DFT results

r2SCAN meta-GGA predicts that hexagonal SrAgSb (P63/mmc) has a density of 6.14 g/cm³, an energy above competing phases of -98 meV/atom and a cohesive energy of 3.28 eV/atom.

r2SCAN+U predicts that Ca15Cu16ZnO32 (C2/m) has a bulk modulus of 130 GPa.

r2SCAN+rVV10 gives trigonal Ag2SiF6 (P-3m1) a density of 5.71 g/cm³, an energy above competing phases of -52 meV/atom and a cohesive energy of 4.32 eV/atom.

r2SCAN+rVV10 predicts that SnV2O6 (P-31m) has a largest atomic moment of 0.76 μB, a magnetisation of 0.25 T and a lead of parallel spins over the best other order of 19 meV per magnetic atom.

r2SCAN meta-GGA gives cubic Co7Pt (Fm-3m) a shear modulus of 100 GPa and a Young's modulus of 260 GPa.

r2SCAN meta-GGA gives the (211) surface plane of tetragonal RuCuBe2 (P4/mmm) a work function of 4.66 eV.

a hydrogen-like model (on r2SCAN+rVV10's band mass) gives an interstitial Li atom in rhombohedral CsK2Au3Sb2 (R-3m) (remark: a hydrogen-like estimate) a defect's donor level, below the conduction-band bottom of 0.02 eV and a defect's deepest level, from the nearer band edge of 0.02 eV.

r2SCAN meta-GGA predicts that monoclinic CaLaFeTiO6 (Pc) has a formation energy of -3.10 eV per atom.

r2SCAN+U gives rhombohedral Mo31PO48 (R3) a bulk modulus of 190 GPa.

HSE06 hybrid DFT predicts that rhombohedral TlNdSe2 (R-3m) (remark: 4f levels left out) has a computed least direct gap of 2.51 eV and a computed band gap with spin-orbit coupling of 1.76 eV.

DFT (PBEsol) gives MnCoAl2 (I4/mmm) a bulk modulus of 155 GPa.

r2SCAN meta-GGA gives cubic MgAuIn (F-43m) a density of 8.31 g/cm³, an energy above competing phases of -37 meV/atom, a cohesive energy of 2.97 eV/atom and a states at Fermi level of 0.38 per eV per atom.

r2SCAN+rVV10 gives monoclinic Cu2HgGeTe2S2 (C2) a density of 6.32 g/cm³, an energy above competing phases of 55 meV/atom and a cohesive energy of 3.26 eV/atom.

r2SCAN meta-GGA predicts that tetragonal NpNi4As2 (P42/mnm) has a magnetic moment of 0.00 μB per atom.

HSE06 hybrid DFT predicts that tetragonal NiSi3P4 (I-42m) has a computed band gap of 0.90 eV.

r2SCAN meta-GGA predicts that orthorhombic Sc20Ir11 (Amm2) (no spin) has a formation energy of -0.83 eV per atom.

the study of a defect (r2SCAN, against HSE06's band edges) gives interstitial Fe in Cu2BeSnSe4 (I-4) a defect's formation energy in mid-gap, under the growth that favours it of 2.09 eV and an interstitial's formation energy in mid-gap, from its element of 1.76 eV.

r2SCAN+rVV10 gives delafossite CuAlO2 (R-3m) a formation energy of -2.33 eV per atom.

r2SCAN meta-GGA gives monoclinic ordered MgSn0.5Ge0.5N2 (Pc) a density of 4.80 g/cm³, an energy above competing phases of 6 meV/atom and a cohesive energy of 4.31 eV/atom.

r2SCAN meta-GGA predicts that the (01-15) surface plane of rhombohedral Ag8Ga7RhO16 (R-3m) (remark: may be polar) has a surface energy of 1.22 J/m².

r2SCAN+rVV10 predicts that Ca16Mg7ReBi16 (P1) has a largest atomic moment of 2.73 μB, a magnetisation of 0.00 T and a lead of parallel spins over the best other order of -10 meV per magnetic atom.

r2SCAN meta-GGA gives Li in dilute solid solution in orthorhombic Ta3GaC (Cmcm) a heat of solution of Li of 0.93 eV, a heat of solution of Li at saturation of 1.48 eV and a change of volume by one atom of Li of -1.1 Å³.

r2SCAN+rVV10 gives the (100) surface plane of orthorhombic Sc2Te (Pnma) a surface energy of 0.99 J/m².

HSE06 hybrid DFT gives orthorhombic SrAg2SnS4 (I222) a computed band gap of 1.15 eV.